DFT results

Formula, Space group, Theory, Result
ScSbSe, P4/nmm, PBEsol, elastic stiffness c33 115.8 GPa; elastic stiffness c44 26.20 GPa; ν (Hill average) 0.228; longitudinal acoustic velocity (polycrystalline average) 4.452 km s⁻¹; shear sound speed (polycrystalline) 2.643 km s⁻¹; θ_D from the mean sound velocity 305.7 K
lead mercury zinc sulfide (PbHg3ZnS5), R3m, MS1, orientationally averaged effective hole mass (harmonic average) 0.187 m_e